First-principles data

Compound	Space group	System	Functional	Lowest optical-branch frequency at the BZ center (negative for an imaginary mode) [cm⁻¹]
Hg6MgTe7	R3m	+1.6% uniaxial strain along [0001]	DFT-r2SCAN	13.16